DFT results

hybrid DFT (HSE06) run on BeHgZnS₃ (Imm2, orthorhombic), (100) face, 3.7 Å thick film finished: theoretical minimum direct band gap = 2.803 eV
DFT (r2SCAN) run on α-CuInSe₂, Cu-site Fe (FeCu), Fe doping level: 12.5% finished: theoretical HOMO-LUMO energy gap ΔEHL = 0.000 eV
SevenNet-l3i5 (machine-learned potential) run on PdNi2Si4 (R-3m) finished: bulk modulus = 153 GPa
hybrid DFT (HSE06) run on ZrMnZn₄ (F4̄3m, cubic) finished: density of electronic states g(E) within roughly 0.4 eV on either side of the Fermi level = 0.457 states/eV per atom, spin polarization P close to the Fermi level = -41.90 %, largest local magnetic moment (spin contribution) = 3.963 μ_B
DFT (r2SCAN) run on A15 Nb3Pt (Pm-3n), Cr substituting for Nb, 1 in 24 finished: a-axis lattice constant = 5.160 angstrom, average of the 14 shortest interatomic distances from the doping site = 2.981 angstrom, relative variation of the volume per atom = -0.627 %
MACE-MPA-0 (machine-learned potential) run on In₂GaN₃ (P31m, trigonal), neutral In antisite on the Ga site (InGa), 36-atom supercell, referenced to the pure elements finished: formation energy E_f = 1.05 eV
r2SCAN+D3(BJ) run on AlSCl (P2₁/m, monoclinic), neutral native Cl interstitial (Clᵢ), supercell of 48 atoms finished: maximum host-atom displacement Δr_max = 0.991 angstrom
DFT (r2SCAN) run on ScInGe₂O₇ (C2, monoclinic), Sc-site Zr (ZrSc), 1/4 substitution finished: substitution energy = 1.60 eV